Calculated properties

Ni3O4 in Cmmm; r2SCAN+U (remark: not an altermagnet); current spin polarization along the optimal direction: 0.00 %; max. AM spin splitting: 0.00 eV; avg. altermagnetic splitting ΔE_avg: 0.000 eV
CrS in P63/mmc; r²SCAN; current spin polarization along the optimal direction: 0.00 %; max. AM spin splitting: 0.00 eV; avg. altermagnetic splitting ΔE_avg: 0.000 eV; stabilization energy of the best altermagnetic state over the best non-altermagnetic state: -170.3 meV per magnetic atom
SrNiN in Cmcm; r²SCAN (remark: not an altermagnet); current spin polarization along the optimal direction: 0.00 %; max. AM spin splitting: 0.00 eV; avg. altermagnetic splitting ΔE_avg: 0.000 eV
Er2Fe6Co6P7 in P-6; r²SCAN (remark: not an altermagnet); current spin polarization along the optimal direction: 0.00 %; max. AM spin splitting: 0.00 eV; avg. altermagnetic splitting ΔE_avg: 0.000 eV
GdCo in I41/amd; r²SCAN; current spin polarization along the optimal direction: 9 %; max. AM spin splitting: 1.38 eV; avg. altermagnetic splitting ΔE_avg: 0.293 eV; stabilization energy of the best altermagnetic state over the best non-altermagnetic state: 4.9 meV per magnetic atom
Mn2CoZn in P42/mnm; r²SCAN; current spin polarization along the optimal direction: 41 %; max. AM spin splitting: 0.44 eV; avg. altermagnetic splitting ΔE_avg: 0.049 eV; stabilization energy of the best altermagnetic state over the best non-altermagnetic state: 48.1 meV per magnetic atom
MnSn(PO4)2 in P21/m; r2SCAN+U; current spin polarization along the optimal direction: 0.00 %; max. AM spin splitting: 0.00 eV; avg. altermagnetic splitting ΔE_avg: 0.000 eV
Cr5Nb2W2O18 in P42nm; r2SCAN+U; current spin polarization along the optimal direction: 0.00 %; max. AM spin splitting: 0.00 eV; avg. altermagnetic splitting ΔE_avg: 0.000 eV; stabilization energy of the best altermagnetic state over the best non-altermagnetic state: -1.5 meV per magnetic atom
Cs4AgCu(HF2)F7 in Pmmm; r2SCAN+U+rVV10 (remark: not an altermagnet); current spin polarization along the optimal direction: 0.00 %; max. AM spin splitting: 0.00 eV; avg. altermagnetic splitting ΔE_avg: 0.000 eV
Co4RhGa8 in P4/mmm; r²SCAN; current spin polarization along the optimal direction: 19 %; max. AM spin splitting: 1.06 eV; avg. altermagnetic splitting ΔE_avg: 0.076 eV; stabilization energy of the best altermagnetic state over the best non-altermagnetic state: 13.9 meV per magnetic atom
Ba2CuHgO4 in P4/mmm; r²SCAN; current spin polarization along the optimal direction: 0.00 %; max. AM spin splitting: 0.00 eV; avg. altermagnetic splitting ΔE_avg: 0.000 eV
CrO in P42/mmc; r2SCAN+U (remark: not an altermagnet); current spin polarization along the optimal direction: 0.00 %; max. AM spin splitting: 0.00 eV; avg. altermagnetic splitting ΔE_avg: 0.000 eV
Ba5Ru2O10 in P63/mmc; r²SCAN (remark: not an altermagnet); current spin polarization along the optimal direction: 0.00 %; max. AM spin splitting: 0.00 eV; avg. altermagnetic splitting ΔE_avg: 0.000 eV
Ti2O3 in Pbcn; r2SCAN+U (remark: not an altermagnet); current spin polarization along the optimal direction: 0.00 %; max. AM spin splitting: 0.00 eV; avg. altermagnetic splitting ΔE_avg: 0.000 eV
In2IrO6 in P42/mnm; r²SCAN (remark: not an altermagnet); current spin polarization along the optimal direction: 0.00 %; max. AM spin splitting: 0.00 eV; avg. altermagnetic splitting ΔE_avg: 0.000 eV
TiWO4 in P2/m; r2SCAN+U (remark: not an altermagnet); current spin polarization along the optimal direction: 0.00 %; max. AM spin splitting: 0.00 eV; avg. altermagnetic splitting ΔE_avg: 0.000 eV
TiTcO4 in P2/c; r2SCAN+U (remark: not an altermagnet); current spin polarization along the optimal direction: 0.00 %; max. AM spin splitting: 0.00 eV; avg. altermagnetic splitting ΔE_avg: 0.000 eV
Mn4CN in P4122; r2SCAN+rVV10; current spin polarization along the optimal direction: 8 %
CuVO3 in R3c; r2SCAN+U (remark: not an altermagnet); current spin polarization along the optimal direction: 0.00 %; max. AM spin splitting: 0.00 eV; avg. altermagnetic splitting ΔE_avg: 0.000 eV
BaMn2Sb2 in I4/mmm; r²SCAN; current spin polarization along the optimal direction: 0.00 %; max. AM spin splitting: 0.00 eV; avg. altermagnetic splitting ΔE_avg: 0.000 eV
CuNi3O4 in Cmmm; r2SCAN+U (remark: not an altermagnet); current spin polarization along the optimal direction: 0.00 %; max. AM spin splitting: 0.00 eV; avg. altermagnetic splitting ΔE_avg: 0.000 eV
Sr3BiMn2Ti2O12 in Cc; r²SCAN (remark: not an altermagnet); current spin polarization along the optimal direction: 0.00 %; max. AM spin splitting: 0.00 eV; avg. altermagnetic splitting ΔE_avg: 0.000 eV
Mn(SO4)(OH) in C2/c; r2SCAN+U; current spin polarization along the optimal direction: 0.00 %; max. AM spin splitting: 0.00 eV; avg. altermagnetic splitting ΔE_avg: 0.000 eV; stabilization energy of the best altermagnetic state over the best non-altermagnetic state: -3.2 meV per magnetic atom
Na2Mn(SO4)2 in C2/c; r2SCAN+U; current spin polarization along the optimal direction: 0.00 %; max. AM spin splitting: 0.00 eV; avg. altermagnetic splitting ΔE_avg: 0.000 eV
MnFe3PtB4 in P42mc; r²SCAN; current spin polarization along the optimal direction: 6 %; max. AM spin splitting: 0.77 eV; avg. altermagnetic splitting ΔE_avg: 0.132 eV; stabilization energy of the best altermagnetic state over the best non-altermagnetic state: 11.5 meV per magnetic atom
Cu2OF2 in Fddd; r2SCAN+U+rVV10 (remark: not an altermagnet); current spin polarization along the optimal direction: 0.00 %; max. AM spin splitting: 0.00 eV; avg. altermagnetic splitting ΔE_avg: 0.000 eV
Gd2ZrO5 in Cmcm; r²SCAN (remark: not an altermagnet); current spin polarization along the optimal direction: 0.00 %; max. AM spin splitting: 0.00 eV; avg. altermagnetic splitting ΔE_avg: 0.000 eV
CeClF in P42/mmc; r2SCAN+U; current spin polarization along the optimal direction: 17 %; max. AM spin splitting: 0.48 eV; avg. altermagnetic splitting ΔE_avg: 0.175 eV; stabilization energy of the best altermagnetic state over the best non-altermagnetic state: 1.2 meV per magnetic atom
Co2V2O7 in C2/c; r2SCAN+U (remark: not an altermagnet); current spin polarization along the optimal direction: 0.00 %; max. AM spin splitting: 0.00 eV; avg. altermagnetic splitting ΔE_avg: 0.000 eV
PbCu2O3 in Cmme; r²SCAN; current spin polarization along the optimal direction: 0.00 %; max. AM spin splitting: 0.00 eV; avg. altermagnetic splitting ΔE_avg: 0.000 eV; stabilization energy of the best altermagnetic state over the best non-altermagnetic state: -8.4 meV per magnetic atom
Cu3Be2O5 in C2; r2SCAN+U (remark: not an altermagnet); current spin polarization along the optimal direction: 0.00 %; max. AM spin splitting: 0.00 eV; avg. altermagnetic splitting ΔE_avg: 0.000 eV
Fe4Al5 in P4/m; r²SCAN (remark: not an altermagnet); current spin polarization along the optimal direction: 0.00 %; max. AM spin splitting: 0.00 eV; avg. altermagnetic splitting ΔE_avg: 0.000 eV